crystal & space group & theory & result \\
\hline
NbBeB & P63/mmc & r2SCAN & volume 10.1 Å³/atom \\
PbSn$_2$O$_6$ (010) & Pbcn & r2SCAN & surface energy 1.43 J/m2 \\